Simulation summary

Formula, Theory, Remark, Zr–Cl bond length in the adsorbate [Å]
Zr(C2H5)CpCl2 adsorbed on Al-terminated D023-ZrAl3(110), rev-vdW-DF2, a bond is so stretched that an adsorbate may be little more than its pieces, 2.62